{"compound": "Gd3Bi2O8", "space_group": "Cm", "method": "r2SCAN shifted to the HSE06 gap", "refractive index at 589 nm (along b)": 1.73, "refractive index at 589 nm (at 42° from c)": 2.11, "refractive index at 589 nm (at 11° from a)": 2.38}
{"compound": "Al19CrO30", "space_group": "P1", "method": "r2SCAN+U shifted to the HSE06 gap", "refractive index at 589 nm (at 31° from b)": 1.72, "refractive index at 589 nm (at 12° from a)": 1.73, "refractive index at 589 nm (at 17° from c)": 1.73}
{"compound": "NaBa2Fe2N3", "space_group": "C2/c", "method": "r2SCAN shifted to the HSE06 gap", "refractive index at 589 nm (at 44° from a)": 2.86, "refractive index at 589 nm (along b)": 3.01, "refractive index at 589 nm (at 44° from c)": 3.98}
{"compound": "NbS2", "space_group": "P-6m2", "method": "r2SCAN+rVV10 shifted to the HSE06 gap", "refractive index at 589 nm (across c)": 2.95, "refractive index at 589 nm (along c)": 1.71}
{"compound": "C11H9N3O4", "space_group": "P21/m", "method": "r2SCAN+rVV10 shifted to the HSE06 gap", "refractive index at 589 nm (along b)": 1.66, "refractive index at 589 nm (at 56° from a)": 1.76, "refractive index at 589 nm (at 28° from c)": 1.96}
{"compound": "Cs2MnI2Br4", "space_group": "I4/mmm", "method": "r2SCAN+U+rVV10 shifted to the HSE06 gap", "refractive index at 589 nm (across c)": 1.68, "refractive index at 589 nm (along c)": 2.77}
{"compound": "Cs2Li3GaO4", "space_group": "Ibam", "method": "r2SCAN shifted to the HSE06 gap", "refractive index at 589 nm (along a)": 1.79, "refractive index at 589 nm (along b)": 1.79, "refractive index at 589 nm (along c)": 1.81}
{"compound": "YCl2", "space_group": "R3m", "method": "r2SCAN+rVV10 shifted to the HSE06 gap", "refractive index at 589 nm (across c)": 2.99, "refractive index at 589 nm (along c)": 2.01}